DFT results

Q: What does r²SCAN with HSE06 band edges give for a lithium antisite on the aluminum site in spodumene (AlLiSi$_2$O$_6$) (remark: further charges may be stable)?
A: The transition level above valence band (-1/-2) is 2.74 eV and the transition level below conduction band (-1/-2) is 4.80 eV.

Task: estimate the r²SCAN with HSE06 band edges result for F on O's site in TiO2-II (Pbcn) (remark: further charges may be stable).
Answer: transition level above valence band (+1/0) 3.77 eV and transition level below conduction band (+1/0) 0.42 eV

Task: estimate the HSE06 result for substitutional bismuth neighboring substitutional bismuth in diamond cubic Si (Fd$\bar{3}$m, #227).
Answer: transition level above valence band (+2/+1) 0.80 eV, transition level below conduction band (+2/+1) 0.35 eV, transition level above valence band (+1/0) 0.82 eV and transition level below conduction band (+1/0) 0.32 eV

Task: estimate the r²SCAN with HSE06 band edges result for an antimony dopant on a tellurium site in alpha-TeO$_2$.
Answer: transition level above valence band (0/-1) 1.24 eV and transition level below conduction band (0/-1) 2.91 eV

Task: estimate the HSE06 result for a silicon dopant on a boron site in CaB$_2$C$_2$ (I4/mcm, #140).
Answer: transition level above valence band (+1/0) 0.97 eV and transition level below conduction band (+1/0) 0.03 eV

Q: What does r²SCAN with HSE06 band edges give for lithium at an interstitial site in Nb$_2$O$_{14}$S$_3$ (Pna2$_1$, #33)?
A: The transition level above valence band (+1/0) is 3.87 eV and the transition level below conduction band (+1/0) is 0.88 eV.

Q: What does PBE0 give for a sulfur dopant on an oxygen site in bixbyite In$_2$O$_3$ (Ia$\bar{3}$, #206) (remark: the host may rearrange around S_O(+6); S_O(+6) may not be converged; the host may rearrange around S_O(+4); S_O(+4) may not be converged)?
A: The transition level above valence band (+6/+4) is 1.07 eV.

Task: estimate the DD-RSH-CAM result for a rubidium vacancy defect in Zn$_2$Rb$_2$AsP (P$\bar{6}$m2, #187).
Answer: transition level above valence band (0/-1) 0.05 eV and transition level below conduction band (0/-1) 1.37 eV

Task: estimate the r²SCAN with HSE06 band edges result for a fluorine dopant on a sulfur site in ordered MgSe$_{0.5}$S$_{0.5}$ (R$\bar{3}$m, #166).
Answer: transition level above valence band (+1/0) 2.84 eV and transition level below conduction band (+1/0) 0.05 eV

Q: What does r²SCAN give for hydrogen at an interstitial site neighboring a lanthanum dopant on a calcium site in alpha-CaF$_2$ (remark: the host may rearrange around La_Ca–H_i(-1))?
A: The transition level above valence band (0/-1) is 7.67 eV.

Task: estimate the r²SCAN with HSE06 band edges result for a sulfur vacancy defect in Y$_4$Si$_2$O$_7$S$_3$ (I4$_1$/amd, #141) (4a (0, 0.75, 0.12)) (remark: further charges may be stable).
Answer: transition level above valence band (+2/+1) 2.80 eV, transition level below conduction band (+2/+1) 0.74 eV, transition level above valence band (+1/0) 3.28 eV and transition level below conduction band (+1/0) 0.25 eV

Task: estimate the DD-RSH-CAM result for hydrogen at an interstitial site in ordered Hf$_{0.5}$Zr$_{0.5}$O$_2$ (P$\bar{4}$m2, #115).
Answer: transition level above valence band (+1/-1) 4.70 eV and transition level below conduction band (+1/-1) 2.24 eV